Simulation summary

Compound; Case; Functional; Remark; Unsigned quadrupolar coupling C_Q of the ²H nucleus, average of 24 sites [MHz]; Smallest absolute ²H quadrupole coupling constant C_Q among 24 sites [MHz]; Maximum magnitude of the ²H quadrupolar coupling constant C_Q over 24 sites [MHz]; ²H C_Q magnitude std. dev. (1σ, 24 sites) [MHz]
low-density a-InGaZnO4 model with ρ = 4.75 g·cm⁻³; H on metal at an O vacancy holding one H (charge +1); LAK on r2SCAN geometries; "such values missed their lab check, which had only other elements; a learned potential made the glass; some sites include a lasting rearrangement of the glass"; 0.060; 0.030; 0.085; 0.015